Computed values

| crystal | system | theory | remark | result |
|---|---|---|---|---|
| initially bare bixbyite-type In2O3(111) after O → 2 F exchange at 3.4 O sites per nm² | 1.78 nm² cell | rev-vdW-DF2//r²SCAN+rVV10 | a rebuilt layer, which a real surface needn't reach | vacuum-level shift ΔE_vac from the unmodified surface, with the slab-interior potential as reference 0.60 eV |
| gaseous PdF4 | name: palladium tetrafluoride | ωB97X-D3(BJ) | - | central atom–ligand distance d(Pd–F) 1.836 Å; smallest F–Pd–F bond angle 92 degrees; maximum bond angle θ(F-Pd-F) 159 degrees |
| Σ9 (114)[1-10] symmetric tilt grain boundary in bcc V | - | LDA + Landauer transport | the same calculation in r2SCAN missed its lab check; its magnetic state is unsure; may not be converged | resistance-area product 0.590 fΩ m²; average electron reflection coefficient 56.9 %; area-normalized Landauer conductance 0.9636 ×10¹⁵ S/m² |
| isolated Ir adatom at the A step of stepped Rh(111) (square microfacet) | - | transition-state theory on PBEsol | the same calculation in r2SCAN+rVV10 missed its lab check on barriers; the adatom is metastable, as it's lower once it enters or rearranges the surface | per-path rate constant for adatom hopping on the terrace at 25 °C 9.9e+07 s⁻¹; per-path rate constant for adatom hopping on the terrace at 100 °C 7.5e+08 s⁻¹; per-path rate constant for adatom hopping on the terrace at 250 °C 7.4e+09 s⁻¹; per-path rate constant for adatom hopping on the terrace at 400 °C 2.7e+10 s⁻¹ |
| dissociative ionization of gaseous ZnHI into ZnH + I⁺ + 2 e⁻ by electron impact | - | CCSD(T)//ωB97X-D3(BJ) | not checked against measurements | thermochemical onset at 0 K 13.70 eV |
| C2H6* → 2 CH3* on Al-terminated RuAl(100) | - | rev-vdW-DF2 | - | breaking C–C bond length in the transition state 2.35 Å; imaginary frequency of the transition state (magnitude, rigid slab) 618 cm^-1; total net Bader charge of the adsorbed species in the TS geometry -0.50 e; zero-point energy correction to the forward activation energy -0.17 eV |
| a-InGaZnO (In:Ga:Zn = 2:1:2) | In atom (bonded to 5 O; 3.31 Å from the defect) at interstitial H (charge -1; as H on metal; nearest metals Zn at 1.8 Å, In at 1.9 Å, Zn at 2.4 Å, In at 3.3 Å and Zn at 3.4 Å) | HSE06 on r²SCAN geometries | such values missed their lab check, which had only other elements; a learned potential made the glass; usually not the lowest form at this charge | quadrupole coupling constant C_Q of ¹¹⁵In 382 MHz |
| the gas-phase dissociative ionization e⁻ + AsOI → AsO⁺ + I + 2 e⁻ | - | ωB97M-V//ωB97X-D3(BJ) | not checked against measurements | thermochemical onset at 0 K 10.38 eV |
| intermediate in the aqueous cleavage of the Ge-Si bond of GeH2(SiH3)-SiH3 (a cluster model of SiGe) by water (helped by ethylenediamine) | 3 further explicit waters, etchant at 1 mol/L, direct path with no adduct; at this point: with the bond broken and a new group on the center | ωB97M-V/SMD//B3LYP-D4 | - | partial charge on the central Ge from IAO population analysis 0.63 e; net atomic charge of the leaving Si from IAO population analysis -0.28 e; Wiberg index of the Ge–O bond just formed 0.72 |
| reaction Ni(iPr-amd)* → Ni* + iPr-amd* on Si-terminated NiSi2(111) | iPr-amd: N,N'-diisopropylacetamidinate | rev-vdW-DF2 | this method puts whole depositions too far uphill | reaction energy with each species adsorbed separately 0.51 eV |
| single gold adatom on suspended monolayer HfS2 (1T polytype) without defects | - | r²SCAN+rVV10 | this method missed its lab check; may not be converged | binding strength at the deepest site, measured from the isolated atom (positive if bound) 1.24 eV; transition-state energy relative to the isolated atom, for passage through the sheet 1.27 eV; adsorption energy at the most stable site relative to bulk Au, negative if more stable than the bulk 2.58 eV; energy relative to bulk Au at the transition state for passing through 5.09 eV |
| water molecule taken up intact or as two OH groups by a loosely packed amorphous InGaZnO4 network of density 4.75 g/cm³ | at a site beside a void where it rests at charge 0 as two hydroxyls, with O bonded to Ga at 1.84 Å, In at 2.45 Å, and O bonded to Zn at 1.92 Å, In at 2.25 Å | DD-PBE0 | a learned potential made the glass; not checked against measurements, and a related check on crystals missed; one site in one model | energy of two hydroxyls relative to the intact molecule -0.40 eV |
| gas-phase dissociation SnMe2(OMe)⁻ → SnMe(OMe) + CH3⁻ | - | ωB97M-V//ωB97X-D3(BJ) | not checked against measurements | ΔE of dissociation at 0 K 3.14 eV |
| dissociative ionization of gaseous InH2I into InHI + H⁺ + 2 e⁻ by electron impact | - | CCSD(T)//ωB97X-D3(BJ) | not checked against measurements | thermochemical onset at 0 K 16.49 eV |
| amorphous HfO2 with 6.7×10¹⁴ OH/cm² | reaction Hf(NMe2)4 → HfC8H24N4(H)* (in which the surface's O-H bond parts, with what it took from the surface in brackets; Hf(NMe2)4 = tetrakis(dimethylamido)hafnium) at a full inhibitor layer of 1,2,4-triazole (bound by triazole + OH* → C2H2N3* + H2O; 4.2 per nm²), 1.19 nm² cell, gas at 10 Pa | transition-state theory on optB88-vdW//r²SCAN+rVV10 | not checked against measurements; one patch of a glass that a learned potential made; the product can fall back, so it assumes a further step that takes 1 s; with estimated vibrations | log10 of the net rate per site in s⁻¹ at 150 °C, for this reaction in the absence of competing ones 3.9; log10 of the net rate per site in s⁻¹ at 250 °C, for this reaction in the absence of competing ones -0.4; log10 of the net rate per site in s⁻¹ at 350 °C, for this reaction in the absence of competing ones -3.7 |
| gaseous FeCl(CO)3 | name: tricarbonylchloroiron | binary-encounter-Bethe (BEB) theory on Hartree-Fock orbitals with an ωB97M-V threshold | not checked against measurements; Hartree-Fock's electronic state may differ from DFT's; a ground state's spin is unsure | peak electron-impact total ionization cross section (TICS) 13.4 Å²; electron ionization (EI) cross-section peak energy 96 eV |